Crystal  Space group  Case  Theory  Remark  Result
LaNi2B2C  I4/mmm  -  PBEsol+SOC  -  density of electronic states g(E) within roughly 0.2 eV on either side of the Fermi level 0.371 states/eV per atom
LaYSc2Ge2O10  C2  -  HSE06  -  calculated VBM–CBM gap 5.53 eV
ordered Ga0.5Al0.5N  #8  +1.5% axial strain in the [100] direction  DD-r2SCANH  -  calculated minimum direct band gap 4.932 eV
Mg2Zn2SeTe3  P-4m2  on the lattice of Cd2Zn2SeTe3  r²SCAN  without LO-TO splitting  highest Γ-point phonon frequency 303 cm⁻¹
Au4LaCa  #44  -  rMS-RPBEl  -  average volume per atom 23.2 Å^3/atom
Hg2Zn3S4Se  Imm2  on the lattice of Cd2Zn3S4Se  HSE06  -  calculated minimum direct band gap 1.535 eV
Cu2SiS2Te  Imm2  at 16 GPa  TASK  -  calculated VBM–CBM gap 1.23 eV
PbZn4Te2Se3  Cm  -  PET-MAD-S 1.6 (machine-learned potential)  -  ΔEf -0.65 eV/atom